- isolated Re atom on substrate-free 1H-MoS2 single layer with a same-side S vacancy pair on nearest-neighbour sites of the upper face, as adsorbed, incident from above, supercell with 79 atoms in the sheet: r²SCAN+rVV10 energy of the highest occupied state referenced to the atom-side vacuum level -5.40 eV, lowest unoccupied eigenvalue aligned to the electrostatic vacuum potential on the atom's side -4.82 eV
- GaSb(110) surface without adsorbates, reaction In (adatom) + Ga (top layer) → In (top layer) + Ga (adatom) (an adatom's exchange into the top layer), surface cell area 1.58 nm²: transition-state theory on rev-vdW-DF2//r²SCAN+rVV10 (remark: not checked against measurements) log10 of the rate constant in s⁻¹ at 400 °C 6.6, log10 of the rate constant in s⁻¹ at 550 °C 7.7, log10 of the rate constant in s⁻¹ at 700 °C 8.5
- gas-phase reaction of CuCl with CH3OH giving the oxidative-addition product CuH(CH3O)Cl: ωB97M-V//ωB97X-D3(BJ) (remark: this method missed its lab check on activation energies) enthalpy barrier at 298 K with respect to the free reactants on the triplet potential energy surface 279.2 kJ mol⁻¹
- YNi4P2 (P42/mnm), r2SCAN structure: PBEsol + Boltzmann transport with a constant mean free path (remark: the same calculation in r2SCAN missed its lab check) low-field Hall coefficient R0 for H ∥ a at T = 295 K 1.18 ×10⁻¹⁰ m³/C, ordinary weak-field Hall coefficient at 295 K with the field along the c axis (negative for electron-like carriers) 7.10 ×10⁻¹⁰ m³/C, orientationally averaged weak-field ordinary Hall coefficient at 295 K 3.15 ×10⁻¹⁰ m³/C
- free-standing 1T-SnS2 monolayer with C at the Sn site: hybrid DFT (HSE06) (remark: a lower bound, as the guest's own compounds aren't counted; not checked against measurements) zero-charge formation energy under tin-rich conditions, with carbon from graphite 4.59 eV, zero-charge formation energy under sulfur-rich conditions, with carbon from graphite 3.24 eV
- loss of Cl⁻ from SiFCl2Br on gas-phase electron attachment to leave neutral SiFClBr: r²SCAN-D4//ωB97X-D3(BJ) (remark: not checked against measurements) thermochemical onset at 0 K 1.04 eV
- silicon, Ca_{i}, net spin moment: 0 μB for charge +2, 1 μB for charge +1: hybrid DFT (HSE06) (remark: such values missed their lab check) Franck–Condon energy EFC in final charge state +2, from the ground-state geometry of initial charge state +1 0.02 eV, S (q = +2, from the q = +1 geometry) 0.73, accepting-mode phonon energy ħΩ for charge state +2, along the +2/+1 configuration coordinate 31 meV, Franck–Condon energy EFC in final charge state +1, from the ground-state geometry of initial charge state +2 0.02 eV, S (q = +1, from the q = +2 geometry) 0.66, accepting-mode phonon energy ħΩ for charge state +1, along the +2/+1 configuration coordinate 29 meV
- InP (F-43m) with Mg replacing 3.7% of the In atoms (7.3×10²⁰ cm⁻³), ordered doping with neutral centers, lattice parameters constrained to undoped r2SCAN+rVV10 values, excluding spin-orbit coupling: TASK on r²SCAN geometries (remark: not checked against measurements) VBM position above EF in the charged, jellium-compensated undoped cell with the same hole count 0.204 eV